Simulation summary

Compound  Symmetry  Case  Functional  Remark  Result
Co  P63/mmc  cleavage through a sheet of interstitial H in the (0001) plane, 9.56 H per nm² or 1 per 2 primitive cells of the plane, neutral cell, cut between atomic planes 1.98 Å apart  DFT (PBEsol)  -  unrelaxed E_sep (opening δ = 2.2 Å) 4.062 J/m²; energy per unit area to pull the two halves far apart without relaxation 4.284 J/m²
Si  Fd-3m, #227  (111) cleavage through a layer of substitutional In on Si sites, 1.95 In per nm² or 1 per 4 primitive cells of the plane, neutral cell, cut between atomic planes 2.36 Å apart  r2SCAN meta-GGA  -  unrelaxed E_sep (opening δ = 0.25 Å) 0.234 J/m²; unrelaxed E_sep (opening δ = 0.45 Å) 0.603 J/m²; unrelaxed E_sep (opening δ = 0.6 Å) 0.912 J/m²; unrelaxed E_sep (opening δ = 0.65 Å) 1.016 J/m²; unrelaxed E_sep (opening δ = 0.9 Å) 1.518 J/m²; unrelaxed E_sep (opening δ = 1.4 Å) 2.345 J/m²
TaN  Fm-3m, #225  cleavage along the (100) plane, cut between atomic planes 2.20 Å apart, with Ta and N outermost on both sides  r2SCAN meta-GGA  in r2SCAN the structure is unstable, or nearly so, even before it's strained; r2SCAN probably overstates the clean faces' magnetism  unrelaxed E_sep (opening δ = 0.15 Å) 0.251 J/m²; unrelaxed E_sep (opening δ = 0.3 Å) 0.756 J/m²; unrelaxed E_sep (opening δ = 0.45 Å) 1.300 J/m²; unrelaxed E_sep (opening δ = 0.6 Å) 1.758 J/m²; unrelaxed E_sep (opening δ = 0.8 Å) 2.175 J/m²; unrelaxed E_sep (opening δ = 1.05 Å) 2.444 J/m²
C  Fd-3m, #227  cleavage along the (111) plane, cut between atomic planes 1.54 Å apart  r2SCAN meta-GGA  -  unrelaxed E_sep (opening δ = 1.4 Å) 10.407 J/m²; unrelaxed E_sep (opening δ = 1.9 Å) 11.069 J/m²; unrelaxed E_sep (opening δ = 2.6 Å) 11.347 J/m²; unrelaxed E_sep (opening δ = 3.6 Å) 11.427 J/m²; energy per unit area to pull the two halves far apart without relaxation 11.427 J/m²